First-principles data

KLaSiTe4 (space group P21)
functional: r²SCAN+rVV10
closest Si–Te contact distance: 2.48 angstrom
closest La–Te contact distance: 3.24 angstrom
closest K–Te contact distance: 3.57 angstrom

tetragonal CuCrSbO6 (space group P42nm, #102)
functional: r²SCAN+U
theoretical band gap Eg: 0.27 eV

triclinic TlSi3BO8 (space group P-1, #2)
functional: r²SCAN shifted to the HSE06 gap
long-wavelength refractive index: 1.68
ion-clamped dielectric constant: 2.83
index of refraction at 589 nm: 1.70
long-wavelength birefringence: 0.018
589 nm birefringence: 0.020
Abbe number Vd: 50

tetragonal BaNi4As3 (space group P4/mmm, #123)
functional: r²SCAN
density of electronic states at εF: 0.61 per eV per atom

monoclinic Ca2CrZrO6 (space group P21/c, #14)
functional: HSE
theoretical band gap Eg: 2.31 eV

monoclinic V2Ru (space group C2/m, #12)
functional: r²SCAN
average V Bader charge: 0.68 e
average Ru Bader charge: -1.36 e

orthorhombic Sr3Ca2Mg (space group Cmmm, #65)
functional: r²SCAN
K0: 16 GPa

monoclinic TiSnSe4 (space group C2/m, #12)
functional: r²SCAN+rVV10
⟨V_Bader⟩(Ti): 9.8 Å^3
⟨V_Bader⟩(Sn): 16.5 Å^3
⟨V_Bader⟩(Se): 30.0 Å^3